formula & symmetry & theory & remark & magnetization M [μ_B/atom] \\
\hline
matlockite-type BaIF & - & GGA-PBE & - & 0.00 \\
CrNbVO6 & C2 & r²SCAN+rVV10 & - & 0.00 \\
Sr2MnPtO6 & Fm-3m & r²SCAN+U & - & 0.40 \\
F6 Lu1 Y1 & P-3 & r2SCAN meta-GGA & - & 0.00 \\
Cd1 Ge1 Sr2 & Fm-3m & r2SCAN meta-GGA & - & 0.00 \\
In5SnSb3Te & P1 & r²SCAN+rVV10 & - & 0.00 \\
Al3 Pt2 & P-3m1 & r2SCAN meta-GGA & - & 0.00 \\
Co1 O2 & I41/amd & r2SCAN meta-GGA & - & 0.34 \\
F6 Mo1 Rh1 & Fm-3m & r2SCAN meta-GGA & - & 0.12 \\
Lu2ReB6 & Pmma & r2SCAN meta-GGA & - & 0.00 \\
O6 Pb2 Ti1 V1 & P4mm & r²SCAN+U & - & 0.00 \\
O9 Pb3 Ti2 Zr1 & Pmm2 & r2SCAN meta-GGA & - & 0.00 \\
As2 Te3 & Cm & r²SCAN+rVV10 & - & 0.00 \\
Al1 Br5 S2 Sb2 & P-1 & r²SCAN+D4 & - & 0.00 \\
N2 Se1 Zr2 & P-3m1 & r²SCAN+rVV10 & - & 0.00 \\
CaB2O4 & P21 & r2SCAN meta-GGA & - & 0.00 \\
LaPt6B4 & P6/mmm & DFT-LDA & - & 0.00 \\
YWO4 & P-1 & r²SCANh & - & 0.00 \\
O1 Ti3 & R-3m & r2SCAN meta-GGA & - & 0.00 \\
CeSi2 & P6/mmm & BEEF-vdW & - & 0.00 \\
Cd1 O7 S2 & C2 & r²SCANh & - & 0.00 \\
Cs2 F5 Ge1 I1 & R32 & r²SCANh & - & 0.00 \\
Br1 I1 Sr1 & P-62m & r²SCAN+rVV10 & - & 0.00 \\
V11Rh5 & P-4m2 & r2SCAN meta-GGA & - & 0.00 \\
B2 ScCu & - & r2SCAN meta-GGA & - & 0.00 \\
Co1 F4 Mn1 & Cm & r²SCAN+U & - & 0.00 \\
Ni10Si3O16 & R-3m & r²SCAN+U & the magnetic order is undecided & 0.28 \\
La1 O6 Sr2 V1 & Cmc21 & GGA-PBE & - & 0.00 \\
Ce1 O8 Th3 & Cmmm & r2SCAN meta-GGA & - & 0.00 \\
Br8 N3 P3 & P1 & r²SCAN+D4 & - & 0.00 \\
H26Si14C5O25 & P1 & r²SCAN+rVV10 & - & 0.00 \\
Cu2 Lu1 S4 Sc1 & Pmc21 & r2SCAN meta-GGA & - & 0.00 \\